Calculated properties

1. Sr2TiO3F2(1 0 0) surface (P4/nmm), 7.5 Å slab: HSE12s electron affinity 1.5 eV
2. FePd2Au (P4/mmm): r2SCAN (remark: doubtful: it relaxed to a cell whose proportions differ from the given one's by over 8%) longitudinal speed of sound in a polycrystal 4.236 km/s, transverse speed of sound in a polycrystal 1.893 km/s, elastic Debye temperature 257.2 K
3. V4MoRh5 (P4/mmm): AM05 (remark: doubtful: it includes the strain energy of another functional's geometry) formation energy -0.3 eV per atom
4. ordered Mg0.5Hg0.5S (R-3m), neutral sulfur self-interstitial, 28-atom supercell, referenced to the pure elements: HSE06 (remark: doubtful: it includes the strain energy of another functional's geometry) formation energy 1.4 eV
5. PVS4 (C2/m): LDA net magnetic moment 0.0 μB per atom
6. In7GaAs8 (I-4m2): revPBE0 theoretical widest gap near the Fermi level 0.977 eV, theoretical gap between filled and empty levels 0.977 eV
7. YRu4P2 (P42/mnm), copper substituting for ruthenium, 1 of 16 replaced: HSE06 substitution energy 0.6 eV
8. Nb5IrRh4(1 1 0) surface (P4/mmm), 6.0 Å slab: r2SCAN+D3(BJ)-ATM density of states within about 0.2 eV of the Fermi level 0.976 states/eV per atom
9. HfNbCN (P3m1): r2SCAN+SOC density of states within about 0.2 eV of the Fermi level 0.278 states/eV per atom
10. InSn2Sb(1 1 0) surface (I-42d), 4.6 Å slab: PBEsol electron affinity 4.2 eV
11. Ba5Se4Te (Immm): HSE06 volume 38 Å³ per atom
12. In4PAs2Sb (I-42m): MS-B86bl theoretical band gap 0.0 eV
13. Sc3Pt2Ga3 (P-62m), (10-10) surface, 6.1 Å film: r2SCAN+SOC work function 3.5 eV
14. LiH3O2 (C2/m), neutral H vacancy (site 2 of 2), 48-atom cell: LDA net spin moment of the cell 1 μB, largest spin moment on one atom 0.238 μB
15. SnSi6C7 (R3): GFN1-xTB (tight binding) shear modulus (Hill average) 125.2 GPa, Young's modulus (Hill average) 309.6 GPa, elastic constant C11 387.0 GPa, elastic constant C12 111.5 GPa
16. ZrTi2Ir2RhIn3 (Amm2): r2SCAN+SOC (remark: doubtful: the average over energy may be far from the value at the Fermi level itself, and can even change the other way) density of states within about 0.4 eV of the Fermi level 0.468 states/eV per atom